Computed values

At the r²SCAN on HSE06 geometries level, the point defect Ag_Al in sapphire (aluminium oxide) (charge +1, spin 1/2, about C1 symmetry, nucleus: O with 3 Al at 1.91 to 2.06 Å and 1 Ag at 2.00 Å, 2.0 Å from the atom with the most spin) (remark: in a test radical the isotropic part was over 25% off the all-electron value) shows an isotropic hyperfine interaction with the oxygen-17 nucleus of -14.4 MHz and an A_dip(¹⁷O) (A∥ = A_iso + 2A_dip) of -6.22 MHz.

At the DD-PBE0 on HSE06 geometries level, N_O–Ta_Zr in baddeleyite (zirconium oxide) (charge -1, spin 1/2, on the O site with 4 Zr at a mean 2.21 Å, about C1 symmetry, nucleus: O with 1 Ta at 2.13 Å and 3 Zr at 2.19 to 2.28 Å, 2.13 Å from the atom with the most spin) shows an isotropic hyperfine interaction with the oxygen-17 nucleus of 1.41 MHz, an A_dip(¹⁷O) (A∥ = A_iso + 2A_dip) of -4.71 MHz, an e²qQ/h for ¹⁷O of -1.05 MHz and a Voronoi spin population of the atom of 0.051 electrons.

At the hybrid DFT (HSE06) level, N_O–Ga_i in beta-gallia (C2/m) (charge +1, spin 1/2, on the O site with 3 Ga at a mean 1.87 Å, about Cs symmetry, nucleus: O with 4 Ga at 1.95 to 2.06 Å, 1.95 Å from the atom with the most spin, mean of 2 alike) (remark: this charge is never the stable one) shows an isotropic hyperfine interaction with the oxygen-17 nucleus of -78.1 MHz, an A_dip(¹⁷O) (A∥ = A_iso + 2A_dip) of -11.3 MHz, an e²qQ/h for ¹⁷O of -1.14 MHz, an EFG asymmetry parameter η of 0.78, a Voronoi spin population of the atom of 0.075 electrons and a s contribution to the site's PAW-sphere spin magnetisation of 0.009 electrons.

At the r²SCAN on HSE06 geometries level, Al_Hf–Ta_Hf in m-hafnium dioxide (charge -1, spin 1/2, about C1 symmetry, nucleus: O with 1 Ta at 2.03 Å and 2 Hf at 2.08 to 2.09 Å, 2.03 Å from the atom with the most spin) (remark: in a test radical the isotropic part was over 25% off the all-electron value) shows an isotropic hyperfine interaction with the oxygen-17 nucleus of -0.52 MHz and an A_dip(¹⁷O) (A∥ = A_iso + 2A_dip) of -4.41 MHz.

At the DD-PBE0 on HSE06 geometries level, the point defect Pt_Ti in rutile titanium(IV) oxide (charge -1, spin 1/2, about D2h symmetry, nucleus: O with 2 Ti at 1.91 to 1.95 Å and 1 Pt at 2.02 Å, 2.02 Å from the atom with the most spin, mean of 4 alike) shows an isotropic hyperfine interaction with the oxygen-17 nucleus of -12.4 MHz, an A_dip(¹⁷O) (A∥ = A_iso + 2A_dip) of -1.02 MHz, an e²qQ/h for ¹⁷O of -6.02 MHz and a Voronoi spin population of the atom of 0.006 electrons.

At the PBEsol on HSE06 geometries level, Ga on Zn's site next to N on O's site in wurtzite ZnO (P63mc) (charge +1, spin 1/2, about Cs symmetry, nucleus: O with 1 Ga at 1.88 Å and 3 Zn at 2.02 to 2.04 Å, 3.03 Å from the atom with the most spin) shows an isotropic hyperfine interaction with the oxygen-17 nucleus of -0.16 MHz, an A_dip(¹⁷O) (A∥ = A_iso + 2A_dip) of -2.09 MHz, an e²qQ/h for ¹⁷O of -1.75 MHz and a Voronoi spin population of the atom of 0.011 electrons.

According to DD-PBE0 on HSE06 geometries, F_O–Hf_La in A-lanthanum(III) oxide (charge -1, spin 1/2, on the O site with 6 La at a mean 2.73 Å, about C1 symmetry, nucleus: O with 4 La at 2.32 to 2.39 Å, 2.37 Å from the atom with the most spin) (remark: the cell is far too small for this state) has an isotropic hyperfine interaction with the oxygen-17 nucleus of -2.35 MHz, an A_dip(¹⁷O) (A∥ = A_iso + 2A_dip) of -3.93 MHz, an e²qQ/h for ¹⁷O of 0.92 MHz and a Voronoi spin population of the atom of 0.075 electrons.

At the r²SCAN on HSE06 geometries level, N_O–Y_Hf in hafnium zirconate (Pc) (polar orthorhombic phase, Hf and Zr in alternate (001) planes, charge +3, spin 1/2, on the O site with 2 Hf and 1 Zr at a mean 2.11 Å, about C1 symmetry, nucleus: O with 1 N at 1.35 Å, 1 Hf at 2.23 Å, 1 Zr at 2.34 Å and 1 Y at 2.45 Å, 1.35 Å from the atom with the most spin) (remark: in a test radical the isotropic part was over 25% off the all-electron value) shows an isotropic hyperfine interaction with the oxygen-17 nucleus of -23.4 MHz and an A_dip(¹⁷O) (A∥ = A_iso + 2A_dip) of -23.9 MHz.